Computed values

PbTiN2 [No. 166]; LAK; density of states within about 0.2 eV of the Fermi level 0.115 states/eV per atom
ZrNbN2 [P-6m2]; PW91; density of states within about 0.2 eV of the Fermi level 0.395 states/eV per atom; mean Fermi velocity 4.156 10⁵ m/s
AuAl2 [No. 164]; DFT (PBEsol); density of states within about 0.2 eV of the Fermi level 0.259 states/eV per atom; shear modulus (Hill average) 45.09 GPa; Young's modulus (Hill average) 117.8 GPa; elastic constant C11 119.4 GPa; elastic constant C12 71.17 GPa; elastic constant C13 86.06 GPa
Ga2NAs [No. 156]; DFT (PBEsol); density of states within about 0.2 eV of the Fermi level 0.143 states/eV per atom